transition-state theory on RPBE with r2SCAN+rVV10's prefactor gives a single adatom of Co on Cu(100) with one quarter of its top-layer sites taken by In (remark: not checked against measurements; the adatom is metastable, as it's lower once it enters or rearranges the surface; the added element's arrangement is assumed) a single-path hopping rate in the most favourable direction at 25 °C of 7600 s⁻¹, a single-path hopping rate in the most favourable direction at 100 °C of 450000 s⁻¹, a single-path hopping rate in the most favourable direction at 250 °C of 4.7e+07 s⁻¹ and a single-path hopping rate in the most favourable direction at 400 °C of 6.2e+08 s⁻¹.
transition-state theory on RPBE with PBEsol's prefactor gives a single ruthenium adatom on two pseudomorphic layers of Rh on Ru(0001) (remark: not checked against measurements; functionals disagree on its spin; the added element's arrangement is assumed) a single-path hopping rate in the most favourable direction at 25 °C of 1.7e+07 s⁻¹, a single-path hopping rate in the most favourable direction at 100 °C of 2.1e+08 s⁻¹, a single-path hopping rate in the most favourable direction at 250 °C of 3.5e+09 s⁻¹ and a single-path hopping rate in the most favourable direction at 400 °C of 1.7e+10 s⁻¹.